Computed values

formula  symmetry  case  method  remark  ⁸⁹Y Fermi contact coupling a$_{iso}$ [MHz]  ⁸⁹Y dipolar hyperfine coupling constant T (A∥ = A$_{iso}$ + 2T) [MHz]
cubic yttrium sesquioxide  -  complex formed by a silicon dopant on an yttrium site and an oxygen vacancy defect (SiY–VO), charge +2, spin 1/2, on the Y site with 6 O at a mean 2.28 Å, about C1 symmetry, nucleus: Y with 5 O at 2.20 to 2.51 Å, 4.01 Å from the atom with the most spin  PBEsol on HSE06 geometries  hardly checked against measurements for such a metal; the orbital term is left out, and may be large; the isotropic part lacks core polarization  -68.4  -4.93
monoclinic hafnium(IV) oxide  P2$_1$/c  complex formed by a sulfur dopant on an oxygen site and an yttrium dopant on a hafnium site (SO–YHf), charge 0, spin 1/2, on the O site with 3 Hf at a mean 2.08 Å, about C1 symmetry, nucleus: Y with 6 O at 2.16 to 2.32 Å and 1 S at 2.90 Å, part of the defect, 2.9 Å from the atom with the most spin  DD-PBE0 on HSE06 geometries  this charge is never the stable one; the isotropic part lacks core polarization  -4.56  -1.65